{"compound": "tetragonal Bi2O2Se(103) on a cubic SrTiO3(110) substrate", "method": "r2SCAN+rVV10", "W_sep [J/m^2]": 1.24, "shortest film–substrate distance [Å]": 1.87, "interface dipole [eV]": 0.0150}